Calculated properties

According to r²SCAN+rVV10, a top In atom (originally bonded to 6 F) carrying 1 OH (the surface has 1 F fewer) on InF₃(01-12) (surface unit cell of 1.17 nm²) has a Bader charge on In of 2.20 e, a Σq_Bader over the ligands of -0.62 e, a Δz(In), outward positive of -0.05 Å, a shortest bond length between the In atom and the surface of 2.10 Å and a CN of In to the surface (remaining bonds, excluding ligands) of 5.

At the r²SCAN level, an In atom occupying a Mg lattice site in MgSe₄Zn₃ (P-43m) (ordered phase of the alloy) shows a Bader charge on In for defect charge state q = +1 of 1.17 e.